DFT results

bare Si0.5Ge0.5(100), with buckled dimers (p(2×2)), recoil ejection of Si from the surface, kick 50° from the outward normal at a random open azimuth to the Si atom, which has 3 Si-Ge bonds to the surface and lies 0.88 Å below the highest atom, 1.22 nm² cell at 0 K by r²SCAN => mean length of its Si-Ge bonds to the surface (before the kick) 2.39 Å